DFT results

CuAg$_4$, slab model of the (001) surface, ≈9-Å-thick layer, film plane {111} in the underlying cubic frame, outermost Ag exchanged for Li | r²SCAN | N(E) within ~0.2 eV of E$_F$: 0.293 states/eV per atom
Pd5CuSn2 (Pbam), neutral Sn-on-Pd antisite (site 2 of 3), 32-atom cell, from the pure elements | r²SCAN | ΔE$_f$: 1.44 eV